Computed values

RhPt5 (P4/mmm) was studied in DFT-r2SCAN, where its density of states within about 0.2 eV of the Fermi level equals 1.746 states/eV per atom.
Within DFT-HSE06, ordered IrSnSe0.5S0.5 (Pc) ((010) plane strained biaxially by +1.2%) is found to have a longest distance from S to its first shell of neighbours of 2.679 Å and a strain normal to the (010) plane of -0.654 %.
Within DFT-r2SCAN, NbFeSb (P63mc) (remark: doubtful: the gap is so narrow that the bands may be inverted) is found to have a mean electron mass of 2.66 m_e.
RbCaH3 (Pm-3m) (+2.4% biaxial (001) strain at constant perpendicular cell length) was studied in AK13, where its calculated band gap equals 6.03 eV.
AgCuAl2S4 (I-42m) (+1.5% biaxial (001) strain at constant perpendicular cell length) was studied in DFT-PBEsol, where its hole mass (harmonic mean over directions) equals 0.538 m_e, its energy relative to the unstrained cell equals 4.631 meV/atom and its mean in-plane stress, positive in tension equals 2.578 GPa.
zinc-blende MgSe (F-43m) was studied in DFT-PBEsol, where its median energy of the optical transitions equals 5.892 eV.
MnFe14Si (Cmmm) (+2.25% uniaxial strain along [100], other dimensions held) was studied in PET-OMat-S (machine-learned potential), where its energy relative to the unstrained cell equals 3.665 meV/atom and its uniaxial stress, positive in tension equals 4.486 GPa.
VCu3 (Pmmn) was studied in DFT-PBEsol, where its bulk modulus equals 183 GPa.
MnAu3In (P21/m) was studied in SevenNet-0 (machine-learned potential) (remark: without LO-TO splitting), where its top optical phonon equals 149 cm-1.
Within rev-vdW-DF2, MoSn4S10 (P-3m1) is found to have a density of 4.511 g/cm³, a mean distance to the nearest neighbour of 2.556 Å, a lattice constant a of 3.606 Å, a lattice constant c of 29.15 Å and a mean distance from the Mo site to its 6 nearest neighbours of 2.492 Å.
Within DFT-HSE06, MnCo4Te6 (R-3) (remark: not the ground state) is found to have a net moment of 0.70 μB/atom.
Ti2Co (I4/mmm) was studied in PBEsol+DMFT, where its largest lasting moment of a d shell in the paramagnet equals 0.282 μB, its largest instantaneous moment of a d shell equals 1.649 μB and its mass enhancement of the quasiparticles equals 1.381.